Relaxed structures from a DFT study of Y on W's site beside an adatom of H in free-standing monolayer 2H-WS2

They can include metastable forms and reference structures, such as a clean host or a free molecule. Learned potentials proposed many of the starting structures, and made any amorphous part.

A slab (HS72W35Y, charge -1, net moment 1 μB), relaxed in HSE06:
109
Lattice="18.9535 0 0 -9.4768 16.4142 0 0 0 19" pbc="T T F"
S 0.001 2.053 7.325
S -7.699 15.388 7.325
S 3.141 1.813 7.413
S 6.32 1.823 7.389
S 9.473 1.823 7.395
S 12.62 1.822 7.403
S 15.776 1.831 7.413
S -1.605 4.627 7.39
S 4.739 4.562 7.389
S 7.894 4.557 7.394
S 11.048 4.557 7.396
S 14.201 4.566 7.398
S 1.593 4.653 7.376
S -3.166 7.315 7.388
S -0.005 7.329 7.386
S 3.161 7.321 7.389
S 6.315 7.291 7.395
S 9.471 7.288 7.396
S 12.63 7.291 7.395
S -4.724 10.015 7.388
S -1.574 10.034 7.389
S 1.575 10.037 7.391
S 4.723 10.02 7.395
S 7.888 10.017 7.402
S 11.055 10.015 7.397
S -6.272 12.71 7.389
S -3.132 12.745 7.386
S 6.271 12.716 7.396
S 9.475 12.746 7.412
S 0.004 12.76 7.392
S 3.14 12.756 7.398
S 7.706 15.393 7.362
S -4.65 15.467 7.376
S -1.556 15.491 7.389
S 1.563 15.494 7.396
S 4.671 15.488 7.398
Y 0.01 0.004 8.902
W 4.735 2.734 8.944
W -1.618 2.816 8.949
W 1.576 2.862 8.938
W -0.003 5.523 8.948
W 3.171 5.508 8.948
W -7.845 13.603 8.948
W -4.695 13.649 8.948
W -6.209 16.348 8.938
W -3.121 16.406 8.947
W 7.893 2.733 8.951
W 11.044 2.737 8.957
W 14.199 2.743 8.959
W -3.177 5.509 8.952
W 6.314 5.468 8.951
W 9.471 5.468 8.953
W 12.625 5.472 8.954
W -4.739 8.207 8.953
W -1.584 8.222 8.952
W 1.576 8.224 8.952
W 4.735 8.208 8.954
W 7.893 8.195 8.956
W 11.052 8.196 8.954
W -6.294 10.908 8.952
W -3.148 10.931 8.952
W 0 10.942 8.954
W 3.147 10.935 8.958
W 6.291 10.91 8.963
W 9.475 10.924 8.958
W 7.839 13.583 8.96
W -1.566 13.667 8.952
W 1.567 13.671 8.959
W 4.704 13.658 8.961
W -0.001 16.411 8.955
W 3.117 16.407 8.964
W 6.206 16.411 8.962
S 3.135 1.81 10.465
S 6.314 1.823 10.505
S 9.467 1.824 10.513
S 12.616 1.829 10.518
S 15.781 1.846 10.504
S 0.005 2.031 10.538
S -1.6 4.625 10.509
S 1.592 4.643 10.513
S 4.736 4.556 10.505
S 7.891 4.556 10.509
S 11.047 4.56 10.513
S 14.203 4.572 10.512
S -3.164 7.315 10.516
S -0.005 7.325 10.515
S 3.159 7.314 10.514
S 6.314 7.287 10.512
S 9.473 7.287 10.513
S 12.631 7.293 10.512
S -4.724 10.016 10.516
S -1.576 10.033 10.515
S 1.572 10.033 10.518
S 4.718 10.013 10.522
S 7.892 10.011 10.516
S 11.061 10.014 10.511
S -6.271 12.716 10.51
S -3.136 12.747 10.515
S 6.267 12.708 10.527
S 9.49 12.743 10.502
S -0.002 12.758 10.518
S 3.135 12.752 10.522
S -7.715 15.402 10.538
S -4.66 15.471 10.513
S -1.563 15.492 10.514
S 1.553 15.493 10.523
S 4.663 15.486 10.528
S 7.746 15.414 10.552
H 7.103 15.037 11.675

A slab (HS72W35Y, charge -1, net moment 1 μB), relaxed in HSE06:
109
Lattice="18.9535 0 0 -9.4768 16.4142 0 0 0 19" pbc="T T F"
S 0 2.06 7.697
S -6.243 12.708 7.736
S -3.127 12.75 7.749
S 3.127 12.75 7.749
S 6.244 12.708 7.735
S -7.696 15.388 7.672
S 7.697 15.389 7.673
S -4.666 15.49 7.747
S -1.558 15.494 7.748
S 1.559 15.494 7.748
S 4.667 15.49 7.747
S 3.176 1.838 7.77
S 6.333 1.83 7.755
S 9.477 1.827 7.753
S 12.621 1.83 7.755
S 15.777 1.838 7.77
S -1.599 4.609 7.77
S 1.599 4.608 7.771
S 4.747 4.573 7.762
S 7.901 4.567 7.754
S 11.053 4.567 7.754
S 14.207 4.574 7.761
S -3.158 7.308 7.76
S 0 7.3 7.773
S 3.158 7.308 7.761
S 6.319 7.3 7.756
S 9.477 7.3 7.754
S 12.635 7.3 7.756
S -4.717 10.014 7.753
S -1.571 10.023 7.758
S 1.571 10.023 7.759
S 4.717 10.014 7.753
S 7.895 10.03 7.75
S 11.059 10.03 7.75
S 0 12.754 7.753
S 9.477 12.79 7.769
Y 0.001 0.031 9.224
W 3.249 -0.001 9.302
W 15.705 -0.001 9.302
W 4.757 2.745 9.318
W 7.905 2.743 9.312
W 11.048 2.743 9.311
W 14.196 2.746 9.317
W 1.636 2.804 9.33
W 17.318 2.805 9.33
W -3.176 5.504 9.327
W 0 5.492 9.337
W 3.176 5.504 9.327
W 6.327 5.48 9.316
W 9.477 5.478 9.312
W 12.626 5.48 9.315
W -4.736 8.207 9.318
W -1.579 8.214 9.327
W 1.58 8.214 9.327
W 4.736 8.207 9.318
W 7.898 8.212 9.311
W 11.056 8.212 9.311
W -6.293 10.916 9.309
W -3.143 10.934 9.316
W 0 10.938 9.32
W 3.143 10.934 9.316
W 6.294 10.916 9.309
W 9.477 10.95 9.303
W -7.788 13.625 9.292
W 7.789 13.626 9.292
W -4.693 13.656 9.308
W -1.564 13.671 9.314
W 1.565 13.671 9.314
W 4.694 13.657 9.307
W -3.117 16.409 9.311
W 0 16.412 9.312
W 3.117 16.409 9.31
S 9.477 12.802 10.82
S 3.197 1.823 10.868
S 6.338 1.826 10.87
S 9.477 1.827 10.87
S 12.616 1.826 10.87
S 15.757 1.824 10.868
S -1.616 4.618 10.895
S 1.615 4.618 10.896
S 4.757 4.571 10.878
S 7.904 4.565 10.872
S 11.049 4.565 10.872
S 14.196 4.571 10.877
S -3.166 7.315 10.887
S 0 7.31 10.891
S 3.166 7.315 10.887
S 6.325 7.301 10.874
S 9.477 7.302 10.869
S 12.629 7.301 10.874
S -4.724 10.021 10.877
S -1.574 10.032 10.884
S 1.574 10.032 10.884
S 4.724 10.021 10.877
S 7.9 10.037 10.866
S 11.054 10.037 10.866
S -6.257 12.721 10.872
S 6.258 12.721 10.872
S -3.133 12.755 10.876
S 0 12.76 10.878
S 3.133 12.755 10.876
S -7.732 15.412 10.888
S 7.733 15.413 10.887
S -4.675 15.49 10.867
S -1.56 15.496 10.876
S 1.561 15.496 10.876
S 4.676 15.49 10.867
S -0.001 2.115 11.045
H -0.007 0.758 11.328

A slab (HS72W35Y, charge -2), relaxed in r2SCAN+rVV10:
109
Lattice="19.0199 0 0 -9.5099 16.4717 0 0 0 19" pbc="T T F"
S -0.01 2.047 7.681
S -7.742 15.438 7.681
S 7.731 15.443 7.714
S 3.165 1.827 7.785
S 6.344 1.826 7.777
S 9.507 1.827 7.782
S 12.67 1.828 7.787
S 15.843 1.833 7.801
S -1.606 4.639 7.775
S 1.596 4.639 7.768
S 4.754 4.579 7.777
S 7.922 4.573 7.78
S 11.09 4.573 7.782
S 14.257 4.58 7.783
S -3.172 7.34 7.778
S 0 7.348 7.777
S 3.169 7.34 7.777
S 6.336 7.319 7.782
S 9.507 7.316 7.782
S 12.679 7.319 7.782
S -4.739 10.054 7.778
S -1.577 10.07 7.78
S 1.583 10.073 7.782
S 4.741 10.058 7.784
S 7.919 10.057 7.786
S 11.096 10.056 7.784
S -6.295 12.76 7.775
S -3.146 12.796 7.777
S 0.005 12.805 7.782
S 3.159 12.804 7.791
S 6.303 12.769 7.786
S 9.509 12.803 7.801
S -4.694 15.533 7.768
S -1.568 15.545 7.777
S 1.572 15.547 7.784
S 4.701 15.545 7.786
Y 0.003 0.001 9.259
W 4.753 2.743 9.334
W 7.923 2.743 9.341
W 11.087 2.745 9.345
W 14.254 2.75 9.348
W -1.613 2.823 9.334
W 1.599 2.822 9.325
W -3.182 5.525 9.344
W -0.002 5.531 9.339
W 3.174 5.521 9.339
W 6.337 5.489 9.341
W 9.505 5.487 9.343
W 12.674 5.492 9.344
W -4.752 8.236 9.345
W 4.75 8.235 9.346
W 7.921 8.228 9.345
W 11.094 8.228 9.344
W -1.584 8.25 9.345
W 1.584 8.25 9.346
W -6.315 10.953 9.344
W -3.157 10.973 9.346
W 0.002 10.981 9.349
W 9.509 10.968 9.348
W -7.871 13.662 9.334
W -4.721 13.704 9.34
W -1.572 13.717 9.346
W -6.266 16.444 9.325
W -3.141 16.459 9.34
W -0.002 16.466 9.347
W 3.161 10.975 9.352
W 6.317 10.954 9.353
W 1.576 13.72 9.353
W 4.731 13.712 9.358
W 7.877 13.654 9.353
W 3.136 16.464 9.353
W 6.255 16.466 9.353
S 3.161 1.824 10.873
S 6.337 1.827 10.899
S 9.503 1.83 10.906
S 12.666 1.835 10.91
S 15.843 1.85 10.897
S -0.007 2.004 10.942
S -1.6 4.631 10.905
S 1.595 4.624 10.902
S 4.752 4.574 10.899
S 7.92 4.572 10.903
S 11.089 4.575 10.906
S 14.257 4.585 10.906
S -3.172 7.338 10.912
S 0 7.342 10.911
S 3.168 7.333 10.911
S 6.337 7.314 10.906
S 9.507 7.314 10.906
S 12.678 7.319 10.906
S -4.74 10.055 10.912
S -1.579 10.068 10.914
S 1.58 10.068 10.916
S 4.739 10.05 10.917
S 7.922 10.051 10.91
S 11.1 10.053 10.906
S -6.299 12.769 10.905
S -3.151 12.799 10.911
S 0 12.805 10.916
S 3.153 12.801 10.92
S 6.301 12.756 10.926
S 9.524 12.794 10.897
S -7.778 15.463 10.942
S -4.707 15.54 10.903
S -1.575 15.548 10.911
S 1.564 15.55 10.917
S 4.689 15.549 10.926
S 7.698 15.424 11.056
H 8.904 16.116 11.319

A slab (HS72W35Y, charge -2), relaxed in r2SCAN+rVV10:
109
Lattice="19.0199 0 0 -9.5099 16.4717 0 0 0 19" pbc="T T F"
S -0.007 2.035 7.329
S -7.75 15.446 7.329
S 3.165 1.826 7.417
S 6.343 1.827 7.401
S 9.507 1.828 7.401
S 12.671 1.828 7.406
S 15.849 1.836 7.427
S -1.603 4.636 7.401
S 1.596 4.638 7.393
S 4.755 4.578 7.401
S 7.923 4.573 7.401
S 11.091 4.574 7.403
S 14.258 4.578 7.407
S -3.174 7.338 7.398
S -0.002 7.346 7.395
S 3.169 7.338 7.395
S 6.338 7.318 7.401
S 9.507 7.317 7.404
S 12.677 7.318 7.404
S -4.742 10.053 7.398
S -1.581 10.068 7.396
S 1.579 10.068 7.394
S 4.74 10.054 7.397
S 7.92 10.058 7.407
S 11.095 10.057 7.408
S -6.295 12.763 7.401
S -3.149 12.795 7.396
S -0.001 12.803 7.394
S 3.148 12.798 7.396
S 6.295 12.764 7.392
S 9.515 12.806 7.427
S -4.695 15.533 7.393
S -1.57 15.546 7.395
S 1.568 15.548 7.397
S 4.693 15.539 7.391
S 7.756 15.458 7.363
Y 0.037 0.021 8.951
W 4.754 2.744 8.961
W 7.924 2.743 8.962
W 11.087 2.744 8.965
W 14.256 2.746 8.97
W -1.61 2.829 8.969
W 1.603 2.83 8.961
W -3.181 5.525 8.967
W -0.001 5.533 8.964
W 3.175 5.523 8.962
W 6.338 5.489 8.963
W 9.506 5.487 8.964
W 12.674 5.491 8.966
W -4.753 8.236 8.966
W -1.586 8.25 8.964
W 1.583 8.25 8.962
W 4.749 8.235 8.963
W 7.921 8.229 8.966
W 11.093 8.229 8.967
W -6.315 10.953 8.967
W -3.157 10.972 8.964
W -0.001 10.98 8.962
W 3.156 10.972 8.963
W 6.313 10.954 8.968
W 9.507 10.971 8.971
W 7.856 13.64 8.967
W -7.865 13.661 8.969
W -4.717 13.703 8.964
W -1.573 13.716 8.962
W 1.571 13.717 8.962
W 4.718 13.704 8.962
W -6.256 16.443 8.961
W -3.138 16.458 8.962
W -0.003 16.466 8.963
W 3.134 16.46 8.967
W 6.232 16.454 8.967
S 3.166 1.827 10.504
S 6.342 1.827 10.522
S 9.504 1.827 10.526
S 12.666 1.829 10.529
S 15.847 1.843 10.517
S -1.601 4.64 10.533
S 1.598 4.637 10.53
S 4.754 4.577 10.522
S 7.921 4.572 10.525
S 11.089 4.574 10.527
S 14.257 4.583 10.528
S -3.172 7.34 10.532
S -0.001 7.347 10.531
S 3.168 7.337 10.529
S 6.335 7.316 10.526
S 9.506 7.315 10.527
S 12.678 7.318 10.528
S -4.739 10.053 10.533
S -1.579 10.068 10.53
S 1.578 10.068 10.529
S 4.734 10.05 10.531
S 7.918 10.053 10.53
S 11.098 10.054 10.528
S -6.291 12.764 10.533
S -3.147 12.796 10.531
S -0.001 12.803 10.529
S 3.145 12.796 10.529
S 6.284 12.758 10.538
S 9.52 12.8 10.518
S -4.694 15.536 10.531
S -1.571 15.546 10.529
S 1.562 15.545 10.53
S 4.681 15.534 10.538
S 0 2.032 10.59
S -7.749 15.454 10.59
S 7.779 15.471 10.559
H 7.109 15.087 11.671

A slab (HS72W35Y, charge -2), relaxed in HSE06:
109
Lattice="18.9535 0 0 -9.4768 16.4142 0 0 0 19" pbc="T T F"
S -0.01 2.046 7.686
S -7.711 15.382 7.686
S 7.7 15.388 7.72
S 3.158 1.823 7.793
S 6.324 1.821 7.787
S 9.476 1.821 7.793
S 12.625 1.822 7.798
S 15.786 1.829 7.811
S -1.6 4.624 7.785
S 1.592 4.623 7.777
S 4.739 4.566 7.787
S 7.896 4.558 7.789
S 11.053 4.559 7.792
S 14.208 4.567 7.794
S -3.16 7.316 7.789
S 0.001 7.323 7.788
S 3.159 7.316 7.788
S 6.315 7.295 7.792
S 9.475 7.291 7.792
S 12.636 7.295 7.793
S -4.721 10.02 7.789
S -1.57 10.036 7.792
S 1.579 10.039 7.794
S 4.725 10.024 7.795
S 7.891 10.022 7.797
S 11.06 10.02 7.794
S -6.272 12.716 7.785
S 6.283 12.726 7.797
S -3.134 12.753 7.788
S 0.007 12.762 7.794
S 3.151 12.762 7.803
S 9.478 12.756 7.81
S -4.677 15.481 7.778
S -1.561 15.492 7.788
S 1.567 15.494 7.796
S 4.686 15.492 7.798
Y 0.004 0.002 9.255
W 4.739 2.736 9.339
W 7.897 2.735 9.346
W -1.609 2.813 9.338
W 1.597 2.812 9.328
W -0.001 5.511 9.345
W 3.164 5.503 9.345
W 6.317 5.471 9.346
W 9.473 5.469 9.348
W 11.056 8.2 9.35
W -7.844 13.613 9.338
W -4.704 13.657 9.346
W -6.244 16.391 9.328
W -3.129 16.403 9.345
W 15.709 -0.002 9.359
W 11.049 2.737 9.352
W 14.203 2.743 9.354
W -3.17 5.506 9.351
W 12.63 5.474 9.35
W -4.735 8.209 9.352
W -1.578 8.222 9.352
W 1.58 8.222 9.352
W 4.734 8.208 9.352
W 7.895 8.199 9.351
W -6.293 10.915 9.35
W -3.145 10.936 9.353
W 0.003 10.944 9.356
W 3.151 10.938 9.359
W 6.297 10.916 9.359
W 9.478 10.928 9.353
W 7.854 13.605 9.358
W -1.566 13.671 9.353
W 1.572 13.673 9.36
W 4.718 13.666 9.366
W -0.001 16.41 9.353
W 3.126 16.408 9.36
S 3.152 1.82 10.871
S 6.317 1.822 10.899
S 9.471 1.825 10.908
S 12.622 1.83 10.912
S 15.787 1.848 10.897
S -0.005 1.994 10.94
S -1.593 4.614 10.906
S 1.591 4.606 10.902
S 4.737 4.559 10.899
S 7.894 4.557 10.904
S 11.051 4.561 10.907
S 14.208 4.571 10.907
S -3.159 7.313 10.914
S 0.001 7.316 10.913
S 3.159 7.307 10.912
S 6.316 7.289 10.907
S 9.475 7.289 10.907
S 12.634 7.294 10.908
S -4.723 10.021 10.914
S -1.573 10.034 10.916
S 1.576 10.033 10.918
S 4.725 10.016 10.919
S 7.896 10.016 10.911
S 11.063 10.018 10.907
S -6.278 12.727 10.906
S 6.283 12.713 10.927
S 9.494 12.748 10.896
S -3.14 12.757 10.913
S 0.001 12.762 10.918
S 3.145 12.758 10.922
S -7.753 15.412 10.939
S -4.693 15.488 10.902
S -1.569 15.495 10.912
S 1.56 15.497 10.92
S 4.675 15.497 10.928
S 7.671 15.371 11.053
H 8.87 16.064 11.314

A slab (HS72W35Y, charge -2), relaxed in HSE06:
109
Lattice="18.9535 0 0 -9.4768 16.4142 0 0 0 19" pbc="T T F"
S -0.008 2.03 7.333
S -7.72 15.391 7.333
S 3.156 1.821 7.423
S 6.322 1.821 7.406
S 9.474 1.823 7.406
S 12.626 1.823 7.412
S 15.791 1.832 7.433
S -1.598 4.619 7.407
S 1.59 4.62 7.399
S 4.738 4.563 7.406
S 7.895 4.558 7.407
S 11.051 4.559 7.409
S 14.207 4.565 7.412
S -3.163 7.313 7.404
S -0.003 7.32 7.401
S 3.157 7.312 7.4
S 6.315 7.293 7.407
S 9.473 7.292 7.409
S 12.632 7.294 7.409
S -4.726 10.019 7.404
S -1.576 10.033 7.401
S 1.573 10.033 7.4
S 4.723 10.019 7.403
S 7.891 10.023 7.412
S 11.056 10.022 7.413
S -6.275 12.72 7.407
S 6.274 12.721 7.398
S -3.139 12.751 7.401
S -0.001 12.759 7.4
S 3.138 12.755 7.402
S 9.483 12.76 7.433
S 7.728 15.404 7.367
S -4.679 15.48 7.399
S -1.565 15.492 7.4
S 1.562 15.495 7.402
S 4.678 15.487 7.398
Y 0.038 0.021 8.949
W 4.74 2.735 8.961
W 7.897 2.734 8.963
W 11.048 2.735 8.966
W 14.204 2.739 8.971
W -1.608 2.818 8.969
W 1.6 2.819 8.961
W -3.171 5.506 8.968
W -0.002 5.513 8.965
W 3.163 5.504 8.962
W 6.316 5.471 8.963
W 9.472 5.469 8.965
W 12.628 5.473 8.967
W -4.737 8.208 8.967
W -1.581 8.221 8.965
W 1.577 8.221 8.963
W 4.731 8.207 8.964
W 7.892 8.2 8.967
W 11.054 8.2 8.967
W -6.294 10.915 8.968
W -3.147 10.934 8.965
W -0.001 10.942 8.963
W 3.145 10.935 8.963
W 6.29 10.916 8.969
W 9.474 10.932 8.971
W -7.839 13.613 8.97
W 7.831 13.592 8.969
W -4.702 13.656 8.965
W -1.568 13.669 8.963
W 1.566 13.67 8.963
W 4.703 13.658 8.963
W -6.233 16.389 8.961
W -3.127 16.402 8.962
W -0.003 16.409 8.963
W 3.122 16.404 8.968
W 6.21 16.4 8.968
S 3.157 1.822 10.499
S 6.32 1.821 10.518
S 9.471 1.822 10.521
S 12.62 1.823 10.525
S 15.789 1.84 10.512
S -1.596 4.622 10.528
S 1.592 4.618 10.526
S 4.737 4.562 10.518
S 7.893 4.557 10.521
S 11.05 4.559 10.523
S 14.206 4.569 10.524
S -3.161 7.315 10.529
S -0.001 7.321 10.527
S 3.156 7.311 10.525
S 6.313 7.29 10.522
S 9.472 7.29 10.523
S 12.633 7.294 10.525
S -4.723 10.019 10.529
S -1.574 10.034 10.526
S 1.572 10.033 10.525
S 4.717 10.016 10.527
S 7.889 10.018 10.526
S 11.059 10.019 10.524
S -6.271 12.721 10.528
S 6.263 12.714 10.534
S -3.137 12.753 10.527
S -0.001 12.759 10.525
S 3.135 12.753 10.525
S 9.488 12.754 10.513
S -4.679 15.483 10.526
S -1.566 15.492 10.525
S 1.556 15.492 10.526
S 4.665 15.482 10.533
S -0.001 2.026 10.585
S -7.721 15.4 10.586
S 7.751 15.418 10.554
H 7.091 15.034 11.667

A slab (HS72W35Y), relaxed in r2SCAN+rVV10:
109
Lattice="19.0199 0 0 -9.5099 16.4717 0 0 0 19" pbc="T T F"
S 6.345 1.834 7.937
S 9.5 1.836 7.936
S 12.646 1.841 7.937
S 15.778 1.872 7.918
S 0.01 2.054 7.885
S -1.613 4.639 7.934
S 4.759 4.579 7.938
S 7.92 4.58 7.938
S 11.079 4.585 7.937
S 14.239 4.6 7.937
S 1.602 4.664 7.93
S -3.176 7.338 7.932
S -0.003 7.348 7.933
S 3.174 7.343 7.933
S 6.339 7.322 7.936
S 9.503 7.323 7.938
S 12.67 7.327 7.937
S -4.733 10.045 7.933
S -1.574 10.065 7.933
S 1.582 10.068 7.933
S 4.737 10.052 7.933
S 7.924 10.061 7.938
S 11.094 10.06 7.937
S -6.26 12.739 7.929
S -3.129 12.788 7.931
S 0.007 12.803 7.933
S 3.145 12.801 7.933
S 6.272 12.753 7.93
S -7.705 15.43 7.897
S 7.736 15.437 7.885
S -4.652 15.524 7.929
S -1.555 15.548 7.933
S 4.686 15.55 7.934
S 1.568 15.553 7.932
S 3.159 1.823 7.965
S 9.511 12.825 7.965
W 9.513 0.003 9.502
W 12.638 0.004 9.501
H 17.284 1.002 9.499
W 4.756 2.745 9.501
W -1.625 2.831 9.5
W 7.921 2.75 9.502
W 11.073 2.756 9.502
W 14.218 2.773 9.501
W 1.597 2.869 9.5
W -0.007 5.535 9.501
W 3.186 5.529 9.501
W 6.338 5.496 9.502
W 9.501 5.496 9.502
W 12.66 5.504 9.502
W 15.826 5.525 9.501
W -1.587 8.247 9.502
W 1.585 8.25 9.502
W 4.753 8.237 9.502
W 7.92 8.235 9.502
W 11.089 8.237 9.502
W 14.265 8.232 9.502
W -6.311 10.939 9.501
W 6.315 10.948 9.501
W -3.15 10.967 9.502
W 0.004 10.979 9.502
W 3.158 10.975 9.502
W 9.511 10.98 9.501
W -7.809 13.651 9.5
W -4.694 13.691 9.501
W -1.562 13.716 9.502
W 1.574 13.723 9.502
W 4.713 13.711 9.501
W 7.824 13.655 9.5
W -6.216 16.41 9.5
Y -9.485 16.458 9.5
W -3.119 16.468 9.501
W 6.246 16.464 9.5
S 3.158 1.822 11.036
S 9.511 12.826 11.036
S 6.344 1.834 11.065
S 9.5 1.836 11.067
S 12.647 1.841 11.066
S 15.779 1.871 11.082
S 0.01 2.054 11.115
S -1.613 4.638 11.067
S 4.758 4.579 11.064
S 7.92 4.58 11.066
S 11.079 4.585 11.067
S 14.239 4.599 11.066
S 1.601 4.663 11.071
S -3.175 7.338 11.071
S -0.003 7.348 11.07
S 3.173 7.343 11.07
S 6.339 7.322 11.067
S 9.503 7.323 11.066
S 12.67 7.327 11.067
S -4.733 10.045 11.07
S -1.574 10.065 11.071
S 1.582 10.068 11.07
S 4.738 10.052 11.07
S 7.924 10.062 11.064
S 11.094 10.061 11.065
S -6.261 12.74 11.073
S -3.129 12.788 11.072
S 0.007 12.803 11.071
S 3.145 12.801 11.07
S 6.273 12.754 11.071
S -7.705 15.43 11.103
S 7.736 15.437 11.115
S -4.653 15.524 11.073
S -1.555 15.548 11.07
S 4.687 15.55 11.067
S 1.568 15.553 11.071

A slab (HS72W35Y), relaxed in HSE06:
109
Lattice="18.9535 0 0 -9.4768 16.4142 0 0 0 19" pbc="T T F"
S 6.322 1.827 7.939
S 9.466 1.83 7.94
S 12.601 1.835 7.942
S 15.722 1.865 7.927
S 0.006 2.049 7.889
S -1.609 4.622 7.938
S 1.593 4.648 7.932
S 4.74 4.564 7.94
S 7.891 4.565 7.94
S 11.04 4.569 7.94
S 14.188 4.583 7.942
S -3.165 7.312 7.936
S -0.005 7.322 7.936
S 3.16 7.318 7.935
S 6.315 7.297 7.938
S 9.469 7.298 7.94
S 12.625 7.301 7.939
S -4.717 10.009 7.935
S -1.57 10.029 7.935
S 1.575 10.034 7.936
S 4.719 10.018 7.935
S 7.894 10.027 7.94
S 11.055 10.026 7.939
S -6.238 12.694 7.929
S -3.118 12.743 7.933
S 6.247 12.711 7.933
S 0.006 12.759 7.936
S 3.133 12.757 7.937
S -7.674 15.373 7.896
S 7.705 15.384 7.89
S -4.636 15.469 7.929
S -1.55 15.494 7.936
S 1.562 15.499 7.937
S 4.669 15.496 7.939
S 3.145 1.816 7.969
S 9.476 12.783 7.97
W 9.479 0.003 9.501
W 12.593 0.004 9.502
H 17.228 0.996 9.503
W 4.74 2.737 9.498
W 7.892 2.741 9.499
W 11.033 2.747 9.501
W -1.624 2.823 9.501
W 14.167 2.763 9.502
W 1.589 2.862 9.499
W -0.009 5.517 9.5
W 3.173 5.51 9.498
W 6.315 5.477 9.498
W 9.466 5.478 9.499
W 12.614 5.485 9.5
W 15.77 5.506 9.501
W -1.583 8.219 9.5
W 1.578 8.221 9.499
W 4.735 8.209 9.499
W 7.891 8.207 9.498
W 11.049 8.209 9.499
W 14.214 8.203 9.5
W -6.289 10.901 9.499
W -3.139 10.928 9.499
W 0.003 10.941 9.5
W 3.146 10.937 9.5
W 6.291 10.912 9.499
W 9.476 10.941 9.499
W -7.779 13.599 9.498
W -4.677 13.643 9.498
W 7.792 13.607 9.5
W -1.557 13.669 9.5
W 1.567 13.675 9.501
W 4.694 13.663 9.501
Y -9.448 16.397 9.498
W -6.19 16.351 9.498
W -3.109 16.41 9.499
W 6.22 16.409 9.502
S 3.146 1.815 11.027
S 9.478 12.782 11.028
S 6.321 1.828 11.058
S 9.464 1.83 11.061
S 12.601 1.835 11.062
S 15.722 1.865 11.077
S 0.008 2.048 11.11
S -1.608 4.622 11.063
S 1.594 4.647 11.066
S 4.74 4.564 11.056
S 7.89 4.565 11.058
S 11.038 4.57 11.061
S 14.188 4.584 11.061
S -3.166 7.313 11.065
S -0.005 7.322 11.064
S 3.161 7.318 11.063
S 6.315 7.297 11.059
S 9.469 7.298 11.058
S 12.624 7.302 11.06
S -4.717 10.01 11.063
S -1.57 10.029 11.064
S 1.575 10.033 11.064
S 4.72 10.017 11.063
S 7.895 10.027 11.057
S 11.055 10.026 11.058
S -6.238 12.695 11.067
S -3.119 12.743 11.065
S 6.248 12.71 11.067
S 0.005 12.758 11.065
S 3.132 12.756 11.065
S -7.674 15.373 11.099
S 7.707 15.383 11.111
S -4.637 15.469 11.067
S -1.551 15.494 11.064
S 1.56 15.499 11.066
S 4.669 15.496 11.065

A slab (HS72W35Y, charge +1, net moment 1 μB), relaxed in rev-vdW-DF2:
109
Lattice="19.0394 0 0 -9.5197 16.4886 0 0 0 19" pbc="T T F"
S 0.005 2.084 7.292
S -1.613 4.675 7.344
S 1.614 4.689 7.342
S -6.275 12.752 7.341
S -7.709 15.449 7.29
S -4.65 15.541 7.341
S 3.175 1.832 7.362
S 6.359 1.835 7.355
S 9.516 1.835 7.361
S 12.674 1.835 7.367
S 15.846 1.833 7.367
S 4.769 4.59 7.355
S 7.935 4.58 7.361
S 11.097 4.579 7.36
S 14.263 4.592 7.354
S 6.347 7.323 7.361
S 9.514 7.321 7.36
S 12.689 7.325 7.356
S -3.179 7.354 7.35
S 0 7.371 7.351
S 3.181 7.358 7.358
S -4.739 10.058 7.35
S -1.575 10.082 7.356
S 1.584 10.082 7.362
S 4.742 10.059 7.365
S 7.927 10.058 7.367
S 11.108 10.056 7.354
S 6.272 12.749 7.356
S -3.135 12.802 7.35
S 0.004 12.818 7.362
S 3.145 12.808 7.37
S 9.511 12.809 7.367
S 7.703 15.438 7.354
S 4.658 15.547 7.358
S -1.556 15.564 7.357
S 1.562 15.565 7.365
Y 0.003 -0.002 8.815
W 6.395 -0.001 8.934
W 9.519 0.004 8.944
W 4.761 2.749 8.926
W 7.933 2.75 8.938
W 11.093 2.752 8.941
W 14.268 2.76 8.934
W -1.607 2.852 8.915
W 1.598 2.873 8.908
W -3.198 5.536 8.93
W 3.197 5.537 8.934
W 6.348 5.495 8.938
W 9.517 5.495 8.938
W 12.682 5.499 8.935
W -0.002 5.555 8.927
W -4.76 8.244 8.934
W 4.763 8.241 8.944
W 7.929 8.23 8.941
W 11.104 8.234 8.935
W -1.589 8.262 8.936
W 1.587 8.261 8.941
W 6.32 10.95 8.95
W -6.324 10.951 8.929
W -3.158 10.98 8.936
W 0.002 10.993 8.944
W 3.16 10.98 8.949
W 9.525 10.977 8.934
W 7.844 13.616 8.933
W -7.847 13.668 8.914
W -4.709 13.709 8.927
W -1.572 13.732 8.941
W 1.57 13.735 8.949
W 4.719 13.717 8.948
W -6.23 16.435 8.907
W 6.197 16.477 8.935
W 3.122 16.487 8.95
S 3.157 1.821 10.465
S 6.347 1.835 10.51
S 9.512 1.838 10.522
S 12.678 1.847 10.517
S 15.858 1.846 10.489
S -0.001 2.028 10.486
S 4.764 4.579 10.511
S 7.933 4.58 10.516
S 11.1 4.583 10.516
S 14.268 4.594 10.511
S -1.608 4.657 10.503
S 1.605 4.662 10.506
S -3.179 7.348 10.517
S 3.177 7.348 10.522
S 6.348 7.318 10.522
S 9.519 7.321 10.516
S 12.69 7.326 10.513
S -0.004 7.359 10.519
S -4.745 10.06 10.516
S -1.582 10.078 10.522
S 1.578 10.076 10.528
S 4.741 10.052 10.531
S 7.939 10.056 10.517
S 11.113 10.059 10.51
S -6.288 12.766 10.504
S -3.148 12.804 10.519
S -0.004 12.817 10.528
S 3.145 12.808 10.53
S 6.282 12.752 10.535
S 9.529 12.813 10.486
S -7.761 15.471 10.486
S -4.678 15.546 10.506
S 7.769 15.478 10.514
S -1.567 15.566 10.522
S 1.556 15.567 10.532
S 4.666 15.554 10.534
H 7.202 15.144 11.71
